Calculated properties

formula  space group  system  theory  net magnetization [μ_B/atom]
(010) Ni7Zn3 surface  C2/m  7.2 Å thin film  DFT (PBEsol)  0.2
(001) GaMnSn surface  I4/mmm  6.1 Å thin film  DFT (r2SCAN)  1.2
Co2CuNi2  -  (10-10) slab, thickness: approx. 8 Å, indexing: ordered cell, substitution: Pd for outermost Ni  HSE12s  1.1
(10-10) AuNiPd2 surface  R-3m  4.0 Å thin film  HISS  0.4